Q: What does LAK give for CdScRhPt (space group F-43m)?
A: The density of states within about 0.2 eV of the Fermi level is 0.528 states/eV per atom and the mean Fermi velocity is 4.093 10⁵ m/s.

Q: What does PET-MAD-S 1.6+D3(BJ) (machine-learned potential) give for Sn3Zr2SSe9 (space group P3m1) (uniaxial strain ε = -1.5% along [11-20])?
A: The volume is 25 Å³/atom.

Task: estimate the HSE12 result for NbC (space group P-6m2) (uniaxial strain ε = +1.6% along [0001]).
Answer: density of states within about 0.2 eV of the Fermi level 0.535 states/eV per atom

Q: What does DFT (r2SCAN) give for HfTa6Nb2 (space group P-3m1)?
A: The density of states within about 0.2 eV of the Fermi level is 1.288 states/eV per atom.

Task: estimate the DD-PBE0 result for C20H10F8O4 (space group P-1).
Answer: theoretical smallest direct gap 4.973 eV

Task: estimate the DFT (PBEsol) result for YTeF (space group P63/mmc) (under uniaxial strain of +3.6% in the [11-20] direction, other dimensions fixed).
Answer: energy relative to the unstrained cell 9.162 meV/atom and uniaxial stress, positive in tension 3.416 GPa

Task: estimate the DFT (PBEsol) result for LuCuO3 (space group Pm-3m) (using the LaCuO3 cell parameters).
Answer: bulk modulus 140 GPa

Task: estimate the hybrid DFT (HSE06) result for stillwellite-type PbBPO5 (-1.2% (10-10) biaxial strain).
Answer: theoretical band gap 6.1 eV